Calculated properties

orthorhombic Sn$_{2}$Si$_{2}$CGe$_{3}$ in #38, under 2 GPa pressure
functional: hybrid DFT (HSE06)
computed E$_{gap}$: 0.00 eV

tetragonal ordered In$_{0.5}$Al$_{0.5}$P in #115, +2% equibiaxial strain in (001)
functional: evGW0@PBEsol
computed smallest direct gap: 2.372 eV
experimental value: In0.5Al0.5P (alloy, F-43m): smallest direct gap = 2.61 eV (film, 6e+17 carriers per cm³, p-type cladding layer in laser structure, photoreflectance)

B2 PdIn, (111) plane strained biaxially by +2%, remaining dimensions unchanged
functional: TM
electronic DOS in a window of about ±0.2 eV centered on the Fermi energy: 0.345 states/eV per atom
Fermi velocity averaged over the Fermi surface: 10.13 10⁵ m/s
strain-induced change in total energy: 12.87 meV per atom
average of the two in-plane principal stresses (tension taken as positive): 5.824 GPa

monoclinic Bi$_{8}$PdRh$_{3}$ in #12
functional: DFT (r2SCAN)
remark: doubtful
electronic DOS in a window of about ±0.4 eV centered on the Fermi energy: 0.394 states/eV per atom